Calculated properties

Sc$_8$Ge$_3$BiTe$_4$ [R-3m], neutral scandium vacancy (next to 1 Bi, 2 Ge and 3 Te), 32-atom cell, from the pure elements; r2SCAN meta-GGA; formation energy E$_f$: 3.22 eV
FeCo$_2$Pt$_5$Ni$_2$ [P4/mmm]; SevenNet-l3i5 (machine-learned potential); G$_H$: 101.1 GPa; E$_{Hill}$: 267.8 GPa; elastic modulus C$_{11}$: 479.8 GPa; elastic modulus C$_{12}$: 142.8 GPa; elastic modulus C$_{13}$: 200.2 GPa; elastic modulus C$_{33}$: 288.3 GPa
RuIrO$_4$(1 1 0) [I4$_1$md], 4.5 Å film; HSE06 hybrid DFT; electron work function: 6.05 eV
ZrIr2In [P4/mmm], Ta substituting for Zr, 1 in 8; r2SCAN meta-GGA; substitution energy E$_{sub}$: 1.45 eV
BaIn4Ga3 [P4/mmm], Rb substituting for Ba, 1 in 4; HSE06 hybrid DFT; substitution energy E$_{sub}$: 1.42 eV
Y3Cu4Si2 [C2/m], (001) surface, 15.3 Å film; HISS (remark: doubtful: the cells may differ in a second way, such as a distortion that only some of them made, so their differences needn't come from the stated change); density of states within about 0.2 eV of the Fermi energy: 0.352 states/eV per atom
MoMnFeGa(1 1 0) [F-43m], 8.2 Å film; DFT (PBEsol); electron work function: 4.81 eV
B20 nickel monosilicide, carbon at the silicon position, 1 in 16; SG4; density of states within about 0.4 eV of the Fermi energy: 0.340 states/eV per atom
Ag$_2$SnSe$_3$ [Cmc2$_1$]; PET-OMat-S (machine-learned potential); volume: 28.7 A^3/atom
Ba$_2$Sr$_6$Ca(1 0 0) [C2/m], 12.6 Å film; DFT (PBEsol); electron work function: 2.52 eV
ZnC [P-3m1], neutral C vacancy, 36-atom cell, C-rich; DFT-LDA (remark: doubtful: it includes the strain energy of another functional's geometry); formation energy E$_f$: 6.61 eV
YInGaN$_3$, (100)-oriented film, about 11 Å thick (on the ordered crystal's own axes), with P for the outermost N; HSE06 hybrid DFT; E$_{vac}$ − E$_{CBM}$: 5.31 eV
NbTeSeI2 [C2/m], sheet, 2 layers; HSEsol; calculated minimum direct band gap: 1.726 eV
TiAl$_2$ [Cmmm], vanadium at the titanium position, 1 in 12; r2SCAN meta-GGA; density of states within about 0.4 eV of the Fermi energy: 0.445 states/eV per atom
In$_2$Sb$_2$SeTe$_5$ [Cm]; HSE06+D3(BJ); density of states within about 0.4 eV of the Fermi energy: 0.084 states/eV per atom
ZrTaCo$_2$Ni$_2$ [Imm2]; WC (remark: doubtful: it includes the strain energy of another functional's geometry); ΔE$_f$: -0.31 eV per atom